DFT results

Q: What does HSE06 + transition-state theory with r2SCAN prefactors give for interstitial H in loosely packed, low-density amorphous InGaZnO$_4$ (4.75 g/cm³) (S6 (168-atom structural model)) (remark: a learned potential made the glass; the activation energy is too high, to judge by measurements)?
A: The log10 of the defect diffusivity in cm²/s, charge +1, 100 °C is -20.8, the log10 of the defect diffusivity in cm²/s, charge +1, 200 °C is -16.8, the log10 of the defect diffusivity in cm²/s, charge +1, 300 °C is -14.2 and the log10 of the defect diffusivity in cm²/s, charge +1, 400 °C is -12.3.

Q: What does HSE06 + transition-state theory with r2SCAN prefactors give for interstitial hydrogen in amorphous indium gallium zinc oxide (In:Ga:Zn = 4:2:3) (S2 (168-atom structural model)) (remark: a learned potential made the glass; the activation energy is too high, to judge by measurements)?
A: The log10 of the defect diffusivity in cm²/s, charge +1, 100 °C is -20.9, the log10 of the defect diffusivity in cm²/s, charge +1, 200 °C is -16.6, the log10 of the defect diffusivity in cm²/s, charge +1, 300 °C is -13.9 and the log10 of the defect diffusivity in cm²/s, charge +1, 400 °C is -11.9.

Q: What does DD-PBE0 + transition-state theory with r2SCAN prefactors give for an O vacancy in amorphous In-Ga-Zn oxide (In:Ga:Zn = 2:1:1) (171-atom sample no. 6) (remark: a learned potential made the glass; not checked against measurements)?
A: The log10 of the defect diffusivity in cm²/s, charge +2, 100 °C is -17.5, the log10 of the defect diffusivity in cm²/s, charge +2, 200 °C is -14.4, the log10 of the defect diffusivity in cm²/s, charge +2, 300 °C is -12.3 and the log10 of the defect diffusivity in cm²/s, charge +2, 400 °C is -10.9.

Q: What does HISS + transition-state theory with r2SCAN prefactors give for oxygen vacancy (V_O) in amorphous indium gallium zinc oxide with In:Ga:Zn = 3:1:2 (S3 (168-atom structural model)) (remark: a learned potential made the glass; not checked against measurements; the highest saddle's energy is only estimated; corrected for the glass's own relaxation)?
A: The log10 of the effective defect diffusivity in cm²/s at 100 °C, Fermi level at the conduction band minimum, including trapping at charge 0 is -23.1, the log10 of the effective defect diffusivity in cm²/s at 200 °C, Fermi level at the conduction band minimum, including trapping at charge 0 is -18.4 and the log10 of the effective defect diffusivity in cm²/s at 400 °C, Fermi level at the conduction band minimum, including trapping at charge 0 is -13.2.

Q: What does HSE06 + transition-state theory with r2SCAN prefactors give for an O vacancy in amorphous In-Ga-Zn oxide (In:Ga:Zn = 1:2:1) (171-atom sample no. 8) (remark: a learned potential made the glass; not checked against measurements; the highest saddle's energy is only estimated; corrected for the glass's own relaxation)?
A: The log10 of the effective defect diffusivity in cm²/s at 100 °C, Fermi level at the conduction band minimum, including trapping at charge 0 is -20.5, the log10 of the effective defect diffusivity in cm²/s at 200 °C, Fermi level at the conduction band minimum, including trapping at charge 0 is -16.2, the log10 of the effective defect diffusivity in cm²/s at 300 °C, Fermi level at the conduction band minimum, including trapping at charge 0 is -13.5 and the log10 of the effective defect diffusivity in cm²/s at 400 °C, Fermi level at the conduction band minimum, including trapping at charge 0 is -11.6.

Q: What does HSE06 (relaxed in HSE06) + transition-state theory with r2SCAN prefactors give for interstitial H in amorphous Ga-Zn oxide (Ga:Zn = 1:1) (162-atom sample no. 8) (remark: a learned potential made the glass; the activation energy is too high, to judge by measurements)?
A: The log10 of the effective defect diffusivity in cm²/s at 100 °C, Fermi level at the conduction band minimum, including trapping at charge -1 is -16.0, the log10 of the effective defect diffusivity in cm²/s at 200 °C, Fermi level at the conduction band minimum, including trapping at charge -1 is -13.0, the log10 of the effective defect diffusivity in cm²/s at 300 °C, Fermi level at the conduction band minimum, including trapping at charge -1 is -11.0 and the log10 of the effective defect diffusivity in cm²/s at 400 °C, Fermi level at the conduction band minimum, including trapping at charge -1 is -9.7.

Q: What does HISS + transition-state theory with r2SCAN prefactors give for H_i in a-In-Ga-O (In:Ga = 3:1) (S5 (180-atom structural model)) (remark: a learned potential made the glass; the activation energy is too high, to judge by measurements)?
A: The log10 of the defect diffusivity in cm²/s, charge +1, 100 °C is -22.1, the log10 of the defect diffusivity in cm²/s, charge +1, 200 °C is -17.5, the log10 of the defect diffusivity in cm²/s, charge +1, 300 °C is -14.6 and the log10 of the defect diffusivity in cm²/s, charge +1, 400 °C is -12.5.

Task: estimate the HSE06 + transition-state theory with r2SCAN prefactors result for interstitial H in amorphous In-Ga oxide (In:Ga = 1:2) (180-atom sample no. 2) (remark: a learned potential made the glass; the activation energy is too high, to judge by measurements).
Answer: log10 of the effective defect diffusivity in cm²/s at 100 °C, Fermi level at the conduction band minimum, including trapping at charge -1 -18.3, log10 of the effective defect diffusivity in cm²/s at 200 °C, Fermi level at the conduction band minimum, including trapping at charge -1 -14.7, log10 of the effective defect diffusivity in cm²/s at 300 °C, Fermi level at the conduction band minimum, including trapping at charge -1 -12.4 and log10 of the effective defect diffusivity in cm²/s at 400 °C, Fermi level at the conduction band minimum, including trapping at charge -1 -10.8

Q: What does HSE06 + transition-state theory with r2SCAN prefactors give for interstitial H in amorphous In-Ga-Zn oxide (In:Ga:Zn = 1:1:4) (156-atom sample no. 3) (remark: a learned potential made the glass; the activation energy is too high, to judge by measurements)?
A: The log10 of the defect diffusivity in cm²/s, charge +1, 100 °C is -16.2, the log10 of the defect diffusivity in cm²/s, charge +1, 200 °C is -13.2, the log10 of the defect diffusivity in cm²/s, charge +1, 300 °C is -11.2 and the log10 of the defect diffusivity in cm²/s, charge +1, 400 °C is -9.9.

Q: What does r2SCAN + transition-state theory give for V_O in a-In-Zn-O (In:Zn = 1:1) (S1 (162-atom structural model)) (remark: a learned potential made the glass; not checked against measurements; corrected for the glass's own relaxation)?
A: The log10 of the defect diffusivity in cm²/s, charge +2, 100 °C is -15.4, the log10 of the defect diffusivity in cm²/s, charge +2, 200 °C is -12.6, the log10 of the defect diffusivity in cm²/s, charge +2, 300 °C is -10.8 and the log10 of the defect diffusivity in cm²/s, charge +2, 400 °C is -9.5.

Task: estimate the HSE06 + transition-state theory with r2SCAN prefactors result for oxygen vacancy (V_O) in amorphous indium gallium zinc oxide with In:Ga:Zn = 1:4:1 (S3 (174-atom structural model)) (remark: a learned potential made the glass; not checked against measurements).
Answer: log10 of the effective defect diffusivity in cm²/s at 100 °C, Fermi level at the conduction band minimum, including trapping at charge 0 -25.2, log10 of the effective defect diffusivity in cm²/s at 200 °C, Fermi level at the conduction band minimum, including trapping at charge 0 -20.0, log10 of the effective defect diffusivity in cm²/s at 300 °C, Fermi level at the conduction band minimum, including trapping at charge 0 -16.5 and log10 of the effective defect diffusivity in cm²/s at 400 °C, Fermi level at the conduction band minimum, including trapping at charge 0 -14.0

Q: What does HSE06 + transition-state theory with r2SCAN prefactors give for H_i in a-Ga-Zn-O (Ga:Zn = 1:2) (S4 (156-atom structural model)) (remark: a learned potential made the glass; the activation energy is too high, to judge by measurements)?
A: The log10 of the effective defect diffusivity in cm²/s at 100 °C, Fermi level at the conduction band minimum, including trapping at charge -1 is -18.9, the log10 of the effective defect diffusivity in cm²/s at 200 °C, Fermi level at the conduction band minimum, including trapping at charge -1 is -15.2, the log10 of the effective defect diffusivity in cm²/s at 300 °C, Fermi level at the conduction band minimum, including trapping at charge -1 is -12.8 and the log10 of the effective defect diffusivity in cm²/s at 400 °C, Fermi level at the conduction band minimum, including trapping at charge -1 is -11.1.

Task: estimate the HISS + transition-state theory with r2SCAN prefactors result for interstitial hydrogen in amorphous indium gallium zinc oxide (In:Ga:Zn = 2:3:1) (mean of the samples) (remark: a learned potential made the glass; the activation energy is too high, to judge by measurements).
Answer: log10 of the defect diffusivity in cm²/s, charge +1, 100 °C -20.8, log10 of the defect diffusivity in cm²/s, charge +1, 200 °C -16.7, log10 of the defect diffusivity in cm²/s, charge +1, 300 °C -14.0 and log10 of the defect diffusivity in cm²/s, charge +1, 400 °C -12.1

Task: estimate the DD-PBE0 + transition-state theory with r2SCAN prefactors result for interstitial hydrogen in amorphous indium gallium zinc oxide (In:Ga:Zn = 1:3:2) (S2 (168-atom structural model)) (remark: a learned potential made the glass; the activation energy is too high, to judge by measurements).
Answer: log10 of the effective defect diffusivity in cm²/s at 100 °C, Fermi level at the conduction band minimum, including trapping at charge -1 -19.7, log10 of the effective defect diffusivity in cm²/s at 200 °C, Fermi level at the conduction band minimum, including trapping at charge -1 -15.7, log10 of the effective defect diffusivity in cm²/s at 300 °C, Fermi level at the conduction band minimum, including trapping at charge -1 -13.1 and log10 of the effective defect diffusivity in cm²/s at 400 °C, Fermi level at the conduction band minimum, including trapping at charge -1 -11.3

Task: estimate the HSE06 + transition-state theory with r2SCAN prefactors result for H_i in a-Ga-Zn-O (Ga:Zn = 5:1) (S2 (174-atom structural model)) (remark: a learned potential made the glass; the activation energy is too high, to judge by measurements).
Answer: log10 of the defect diffusivity in cm²/s, charge +1, 100 °C -14.2, log10 of the defect diffusivity in cm²/s, charge +1, 200 °C -11.7, log10 of the defect diffusivity in cm²/s, charge +1, 300 °C -10.1 and log10 of the defect diffusivity in cm²/s, charge +1, 400 °C -9.0

Task: estimate the DD-PBE0 + transition-state theory with r2SCAN prefactors result for interstitial H in amorphous In-Ga-Zn oxide (In:Ga:Zn = 1:1:2) (162-atom sample no. 8) (remark: a learned potential made the glass; the activation energy is too high, to judge by measurements).
Answer: log10 of the effective defect diffusivity in cm²/s at 100 °C, Fermi level at the conduction band minimum, including trapping at charge -1 -17.6, log10 of the effective defect diffusivity in cm²/s at 200 °C, Fermi level at the conduction band minimum, including trapping at charge -1 -14.2, log10 of the effective defect diffusivity in cm²/s at 300 °C, Fermi level at the conduction band minimum, including trapping at charge -1 -12.0 and log10 of the effective defect diffusivity in cm²/s at 400 °C, Fermi level at the conduction band minimum, including trapping at charge -1 -10.5